Within DFT (r2SCAN), orthorhombic La3ON2 (space group Immm, no. 71) is found to have an occupation n_2p per N atom of 4.0 and a centroid of the occupied N 2p PDOS (E_F = 0) of -2.68 eV. tetragonal La5Ag4In (space group P4/mmm, no. 123) was studied in DFT (r2SCAN), where its occupation n_5s per In atom equals 1.2, its centroid of the occupied In 5s PDOS (E_F = 0) equals -5.33 eV, its occupation n_5p per In atom equals 2.0 and its centroid of the occupied In 5p PDOS (E_F = 0) equals -1.43 eV. orthorhombic LaAg5Al7 (space group Imm2, no. 44) was studied in DFT (r2SCAN), where its occupation n_3p per Al atom equals 2.3 and its centroid of the occupied Al 3p PDOS (E_F = 0) equals -3.74 eV. Within DFT (r2SCAN), tetragonal Nb5Bi4 (space group I4/m, no. 87) is found to have an occupation n_4d per Nb atom of 4.3, a centroid of the occupied Nb 4d PDOS (E_F = 0) of -1.94 eV, an occupation n_6s per Bi atom of 1.7, a centroid of the occupied Bi 6s PDOS (E_F = 0) of -11.30 eV, an occupation n_6p per Bi atom of 3.3 and a centroid of the occupied Bi 6p PDOS (E_F = 0) of -3.10 eV.